Simulation summary

CdO2Zn (space group R-3m, No. 166)
functional: DFT (PBEsol)
remark: doubtful: it includes the strain energy of another functional's geometry
energy relative to the Pmc21 structure: 51.06 meV/atom

CdZnSe2 (space group P-4m2)
functional: r²SCAN+D3(BJ)
remark: doubtful: it includes the strain energy of another functional's geometry
energy relative to the Pmc21 structure: 2.94 meV/atom

Cd2SeTe (space group P-4m2, No. 115)
functional: MACE-MPA-0+D3(BJ) (machine-learned potential)
energy relative to the Pmc21 structure: 8.27 meV/atom